{"formula": "FeCo3Si2 (iron cobalt silicide)", "sg": "Cm", "case": "ordered, space group Cm, 38% unlike pairs", "xc": "HSE", "remark": "doubtful: it includes the strain energy of another functional's geometry", "energy relative to the C2/m order with 47% unlike pairs [meV/atom]": 89.96}